First-principles data

Task: estimate the MEAM (force field) result for CrFe2Ni5 [I4/mmm] (remark: without LO-TO splitting).
Answer: top zone-centre optical mode 286 1/cm

Task: estimate the DFT (PBEsol) result for monoclinic Pd₆Au₅In [#10] (remark: without LO-TO splitting).
Answer: top zone-centre optical mode 195 1/cm

Task: estimate the MACE-MPA-0 (machine-learned potential) result for trigonal Mn₄NiCu₅ [#156] (remark: not the ground state; without LO-TO splitting).
Answer: top zone-centre optical mode 236 1/cm

Task: estimate the MACE-MPA-0 (machine-learned potential) result for trigonal Ga₂PAs [#156] (at the lattice parameters of In₂PAs) (remark: without LO-TO splitting).
Answer: top zone-centre optical mode 272 1/cm

Task: estimate the MACE-MPA-0 (machine-learned potential) result for trigonal SbGa₃N₂P₂ [#156] (remark: without LO-TO splitting).
Answer: top zone-centre optical mode 531 1/cm

Q: What does PET-MAD-S 1.6 (machine-learned potential) give for orthorhombic Ga₃Se₂S [#71] (remark: without LO-TO splitting)?
A: The top zone-centre optical mode is 176 1/cm.

Q: What does SevenNet-0 (machine-learned potential) give for tetrataenite (FeNi) (remark: without LO-TO splitting)?
A: The top zone-centre optical mode is 284 1/cm.

Q: What does DFT (PBEsol) give for monoclinic Nb₂TaW₆ [#12] (remark: without LO-TO splitting)?
A: The top zone-centre optical mode is 258 1/cm.

Q: What does r²SCAN+D3(BJ) give for orthorhombic C₂H₁₀N₂O₅ [#18] (remark: without LO-TO splitting)?
A: The top zone-centre optical mode is 3358 1/cm.

Task: estimate the DFT (PBEsol) result for tetragonal CsNaZn₂P₂ [#99] (remark: without LO-TO splitting).
Answer: top zone-centre optical mode 298 1/cm

Task: estimate the HSE06 hybrid DFT result for tetragonal Mo₅W₄Al [#123] (remark: without LO-TO splitting).
Answer: top zone-centre optical mode 317 1/cm

Task: estimate the HSE06 hybrid DFT result for orthorhombic Sr₂AuSn [#38] (remark: without LO-TO splitting).
Answer: top zone-centre optical mode 145 1/cm